First-principles data

Y3ThP8 in Pm by GGA-PBEsol → formation energy -1.04 eV per atom
ordered GaSe0.5S0.5 in P-6m2 by LDA → formation energy -0.66 eV per atom
TiPtSi2 in Pmn21 by LDA (remark: doubtful: it includes the strain energy of another functional's geometry) → formation energy -0.64 eV per atom
CuNi3 in Pm-3m by WC (remark: doubtful: it includes the strain energy of another functional's geometry) → formation energy 0.04 eV per atom
Cd2Al3GaSe8 in C2 by TPSS (remark: doubtful: it includes the strain energy of another functional's geometry) → formation energy -0.78 eV per atom
pyrite-type PdSb2 by vdW-DF-C09 (remark: doubtful: it includes the strain energy of another functional's geometry) → formation energy -0.27 eV per atom
SnPtSe4 in P2/m by r²SCAN+SOC (remark: doubtful: it includes the strain energy of another functional's geometry) → formation energy -0.41 eV per atom
PdNiSi2 in Pmn21 by GGA-PBE (remark: doubtful: it includes the strain energy of another functional's geometry) → formation energy -0.47 eV per atom